First-principles data

Compound; Space group; System; Theory; Remark; N↑ − N↓ in the atom's Voronoi cell [electrons]
orthorhombic HfO₂; Pca2₁; tungsten-on-hafnium substitution, charge -3, spin 1/2, about C1 symmetry, nucleus: Hf with 7 O at 2.04 to 2.51 Å, 2.94 Å from the atom with the most spin; DD-PBE0 on HSE06 geometries; the electron may be partly the host's own; -0.017